Calculated properties

PBEsol on HSE06 geometries predicts that rhodium at an interstitial site (Rhᵢ) in wurtzite gallium nitride (charge +2, spin 1/2, about Cs symmetry, nucleus: Ga with 4 N at 1.93 to 2.01 Å, 4.14 Å from the atom with the most spin, mean of 2 alike) (remark: the isotropic part lacks core polarization) has a ⁶⁹Ga isotropic hyperfine coupling of 32.0 MHz and a b(⁶⁹Ga) (axial hf term, A∥ = a + 2b) of 2.17 MHz.